HfS2 [P-3m1], 1T polytype, in shear on (0001) along [2-1-10], other stresses relaxed
functional: rev-vdW-DF2
remark: the same calculation in r2SCAN+rVV10 missed its lab check; the indices depend on the axes' setting, which may be turned 180° about c from the usual one
theoretical shear strength at the first true-stress peak: 0.55 GPa

cubic aluminium arsenide [F$\bar{4}$3m], fully relaxed (001)[100] shear deformation
functional: GGA-PBEsol
remark: the same calculation in r2SCAN missed its lab check
theoretical shear strength at the first true-stress peak: 10.9 GPa

cubic carborundum [F$\bar{4}$3m], fully relaxed (110)[001] shear deformation
functional: HSE06 on r²SCAN geometries
remark: the same calculation in r2SCAN missed its lab check
theoretical shear strength estimated at the r2SCAN peak-stress strain: 58.3 GPa

germanium [Fd$\bar{3}$m], periodically ordered alloy containing 1 Si_Ge per 16 Ge lattice sites, Ge$_{15}$Si (F$\bar{4}$3m), uncharged cell, pure shear stress on (111) along [11$\bar{2}$], other stresses zero
functional: GGA-PBEsol
remark: not checked against measurements; earlier instabilities weren't tested
theoretical shear strength at the first true-stress peak: 4.84 GPa
engineering shear strain γ$_m$ corresponding to the stress maximum: 24.5 %
ideal shear strength change (τ$_{alloy}$ − τ$_{host}$)/τ$_{host}$: 2.3 %

aluminium nitride [P6$_3$mc], periodically ordered alloy containing 1 B_Al per 4 Al lattice sites, wz-Al$_3$BN$_4$, charge-neutral, SG Cm, B in fully occupied (0001) layers, shear loading on (10$\bar{1}$0) along [$\bar{1}$2$\bar{1}$0], remaining stresses relaxed
functional: GGA-PBEsol
remark: not checked against measurements; the cell distorts with no load, and only one orientation of that was followed; B has broken a bond, so the cell is no longer wurtzite; earlier instabilities weren't tested
theoretical shear strength at the first true-stress peak: 10.1 GPa
engineering shear strain γ$_m$ corresponding to the stress maximum: 19.2 %
ideal shear strength change (τ$_{alloy}$ − τ$_{host}$)/τ$_{host}$: -39.6 %

orthorhombic zirconium disilicide [Cmcm], C49, cell axes c < a < b, shear loading in the (010)[100] system with the other stress components held at zero
functional: r²SCAN
remark: this method missed its lab check
theoretical shear strength at the first true-stress peak: 15.5 GPa
ratio of ideal shear strength to shear modulus: 0.133

cubic boron monoarsenide [F$\bar{4}$3m], fully relaxed (110)[1$\bar{1}$0] shear deformation
functional: RPBE
remark: the same calculation in r2SCAN missed its lab check; another distortion may set in much earlier
theoretical shear strength at the first true-stress peak: 22.1 GPa

hexagonal cadmium(II) selenide [P6$_3$mc], wurtzite phase, under pure shear stress on the (10$\bar{1}$0) plane in the [$\bar{1}$2$\bar{1}$0] direction
functional: GGA-PBEsol
remark: the same calculation in r2SCAN missed its lab check
theoretical shear strength at the first true-stress peak: 2.23 GPa